Simulation summary

Rb₂Hg₂Te₂S [C2/m] was studied in r2SCAN+rVV10, where its mean atoms-in-molecules (AIM) basin volume for Rb equals 29.8 Å^3, its mean atoms-in-molecules (AIM) basin volume for Hg equals 28.2 Å^3, its mean atoms-in-molecules (AIM) basin volume for Te equals 47.4 Å^3 and its mean atoms-in-molecules (AIM) basin volume for S equals 31.8 Å^3. Within DFT (r2SCAN), YHfCo₄ [F-43m] is found to have a mean atoms-in-molecules (AIM) basin volume for Y of 13.5 Å^3, a mean atoms-in-molecules (AIM) basin volume for Hf of 14.8 Å^3 and a mean atoms-in-molecules (AIM) basin volume for Co of 14.6 Å^3. IrPt5Zn6 [P2/m] was studied in DFT (r2SCAN), where its mean atoms-in-molecules (AIM) basin volume for Ir equals 18.1 Å^3, its mean atoms-in-molecules (AIM) basin volume for Pt equals 18.1 Å^3 and its mean atoms-in-molecules (AIM) basin volume for Zn equals 10.0 Å^3. LiCa₂MnH₆ [Fm-3m] was studied in DFT (r2SCAN), where its mean atoms-in-molecules (AIM) basin volume for Li equals 3.1 Å^3, its mean atoms-in-molecules (AIM) basin volume for Ca equals 12.7 Å^3, its mean atoms-in-molecules (AIM) basin volume for Mn equals 12.2 Å^3 and its mean atoms-in-molecules (AIM) basin volume for H equals 8.2 Å^3. NiMnS₃ [R-3] was studied in DFT (r2SCAN), where its mean atoms-in-molecules (AIM) basin volume for Ni equals 10.1 Å^3, its mean atoms-in-molecules (AIM) basin volume for Mn equals 9.0 Å^3 and its mean atoms-in-molecules (AIM) basin volume for S equals 20.0 Å^3. Within DFT (r2SCAN), Ca₃RhGa₃Ge₂ [P-62m] is found to have a mean atoms-in-molecules (AIM) basin volume for Ca of 13.5 Å^3, a mean atoms-in-molecules (AIM) basin volume for Rh of 24.3 Å^3, a mean atoms-in-molecules (AIM) basin volume for Ga of 19.4 Å^3 and a mean atoms-in-molecules (AIM) basin volume for Ge of 28.7 Å^3. Na2Sr5Cl12 [C2/m] was studied in r2SCAN+rVV10, where its mean atoms-in-molecules (AIM) basin volume for Na equals 8.6 Å^3, its mean atoms-in-molecules (AIM) basin volume for Sr equals 19.1 Å^3 and its mean atoms-in-molecules (AIM) basin volume for Cl equals 34.4 Å^3. CuMn₅(PO₄)₄ [P2₁] was studied in r2SCAN+U, where its mean atoms-in-molecules (AIM) basin volume for Cu equals 11.7 Å^3, its mean atoms-in-molecules (AIM) basin volume for Mn equals 11.2 Å^3, its mean atoms-in-molecules (AIM) basin volume for P equals 2.8 Å^3 and its mean atoms-in-molecules (AIM) basin volume for O equals 14.6 Å^3. YCo₂RhB₂ [Cmmm] was studied in DFT (r2SCAN), where its mean atoms-in-molecules (AIM) basin volume for Y equals 13.3 Å^3, its mean atoms-in-molecules (AIM) basin volume for Co equals 11.5 Å^3, its mean atoms-in-molecules (AIM) basin volume for Rh equals 15.9 Å^3 and its mean atoms-in-molecules (AIM) basin volume for B equals 8.5 Å^3. Within r2SCAN+rVV10, Cs₃YBi₂S₆ [C2/m] is found to have a mean atoms-in-molecules (AIM) basin volume for Cs of 35.6 Å^3, a mean atoms-in-molecules (AIM) basin volume for Y of 14.9 Å^3, a mean atoms-in-molecules (AIM) basin volume for Bi of 22.4 Å^3 and a mean atoms-in-molecules (AIM) basin volume for S of 31.6 Å^3. double perovskite Ca₂ScTaO₆ was studied in DFT (r2SCAN), where its mean atoms-in-molecules (AIM) basin volume for Ca equals 11.6 Å^3, its mean atoms-in-molecules (AIM) basin volume for Sc equals 8.2 Å^3, its mean atoms-in-molecules (AIM) basin volume for Ta equals 8.8 Å^3 and its mean atoms-in-molecules (AIM) basin volume for O equals 13.6 Å^3. Within DFT (r2SCAN), TiNbPd14 [P4/mmm] is found to have a mean atoms-in-molecules (AIM) basin volume for Ti of 9.4 Å^3, a mean atoms-in-molecules (AIM) basin volume for Nb of 12.3 Å^3 and a mean atoms-in-molecules (AIM) basin volume for Pd of 15.6 Å^3.